First-principles data

Hf2Bi in I4/mmm, no. 139 | LDA | electronic density of states near the Fermi level (within about 0.2 eV) 0.909 states/eV per atom